Computed values

crystal & case & method & remark & result \\
\hline
reaction of RhF₆ with H₂O₂ to form Rh(OOH)F₅ and HF in the gas phase & - & transition-state theory with Eckart tunneling on ωB97M-V//ωB97X-D3(BJ) & this method missed its lab check on rates; in ωB97M-V at 300 °C it's limited by collisions, so only an upper bound; part of the path wasn't followed, so the barrier may be higher; needs a change of spin, so may be far slower; overstated, as the saddle lies below the reactants & log10 of the reaction probability per collision at 100 °C, quartet path, high-pressure limit 0.0; log10 of the reaction probability per collision at 200 °C, quartet path, high-pressure limit 0.0; log10 of the reaction probability per collision at 300 °C, quartet path, high-pressure limit 0.0; log10 of the reaction probability per collision at 400 °C, quartet path, high-pressure limit 0.0 \\
clean (110) surface of molybdenum & band of the skeletal bend at Si bonded to three F and Mo (mixed with the Mo-F stretch of F bonded to Mo and Si; the higher in wavenumber of 2 such; one mode per cell) at the reacting site before the step F* + SiF3* → SiF4 (earlier: SiF4 dissociates at its bond to F), 1.1 nm² cell & r2SCAN+rVV10 & not checked against measurements & IR intensity per cell from the dynamic dipole normal to the surface 36 km/mol \\
PtSSe (S-Pt-Se from the bottom) on GaS bilayer in AbbA AcB stacking & sites lettered from the bottom, anions in capitals, strained to a common lattice & HSE06-D3(BJ) on r2SCAN+rVV10 geometries & not checked against measurements & electrostatic potential difference (vacuum above minus vacuum below) 729.2 mV \\
amorphous ZrO2 between TiN(001) electrodes with 5.2 more O per nm² & O atom (bonded to 1 Ti at 1.87 Å and 2 Zr at 2.12 to 2.22 Å; 2.8 Å from the defect's centre; 1.9 Å into the amorphous ZrO2 from the electrode's outer plane) at F on O's site (1.9 Å into the amorphous ZrO2 from the electrode's outer plane) in a stack & LAK ΔSCF on r2SCAN geometries & atoms' shifts narrowly missed their lab check; one small model of the interface; the oxide's binding energies are probably too high & O 1s BE (vs. EF, calibrated to one measured line) 530.03 eV \\